First-principles data

Ca2Ge2Te3Se (space group Pm, monoclinic) by r2SCAN → enthalpy of formation -0.94 eV/atom